Simulation summary

When Rb2OsF6 (Fm-3m, No. 225) is calculated with r²SCAN+D3(BJ)-ATM, the magnetic moment is 0.22 μB/atom.
When Y2FeIrGa4 (Amm2, No. 38) is calculated with DFT-r2SCAN (remark: not the ground state), the magnetic moment is 0.34 μB/atom.
We ran MS-PBEl on YFe4As2 (P42/mnm, No. 136) and found that its magnetic moment is 1.09 μB/atom.
We ran r²SCAN+rVV10 on La3YNi14 (R3m, No. 160) and found that its magnetic moment is 0.17 μB/atom.